Computed values

the C3H4NS monocation in an aqueous medium (singlet; ligand, in any protonation state: thiazole) was studied in ωB97M-V/SMD//B3LYP-D4 with no outer waters, where its most negative donor atom charge (IAO) equals -0.27 e and its highest IAO charge on any H atom equals 0.403 e.
C6H4O2²⁻ in aqueous solution (singlet; ligand, in any protonation state: catecholate) was studied in ωB97M-V/SMD//B3LYP-D4 with no outer waters, where its most negative donor atom charge (IAO) equals -0.92 e.
the singly charged H2PO2 anion in the aqueous phase (singlet; ligand, in any protonation state: hypophosphite) was studied in ωB97M-V/SMD//B3LYP-D4 with no outer waters, where its most negative donor atom charge (IAO) equals -1.17 e.
Within ωB97M-V/SMD//B3LYP-D4 with no outer waters, the C2H6NO2 monocation in an aqueous medium (singlet, protonated at amine N and carboxyl O; ligand, in any protonation state: glycinate) is found to have a most negative donor atom charge (IAO) of -0.58 e and a highest IAO charge on any H atom of 0.439 e.